Q: What does transition-state theory with Eckart tunneling on CCSD(T)//ωB97X-D3(BJ) give for the gas-phase reaction RhCl3 + PH3 → Rh(PH2)Cl2 + HCl (remark: the same calculation in ωB97M-V missed its lab check on rates; in ωB97M-V at 300 °C it's limited by collisions, so only an upper bound; a ground state's spin is unsure; needs a change of spin, so may be far slower; overstated, as the saddle lies below the reactants; its basis overbinds saddles with such heavy atoms, so the barrier is probably too low)?
A: The log10 of the singlet-channel high-pressure limiting rate coefficient in cm³ molecule⁻¹ s⁻¹ at 100 °C is -9.4, the log10 of the singlet-channel high-pressure limiting rate coefficient in cm³ molecule⁻¹ s⁻¹ at 200 °C is -9.3, the log10 of the singlet-channel high-pressure limiting rate coefficient in cm³ molecule⁻¹ s⁻¹ at 300 °C is -9.3 and the log10 of the singlet-channel high-pressure limiting rate coefficient in cm³ molecule⁻¹ s⁻¹ at 400 °C is -9.3.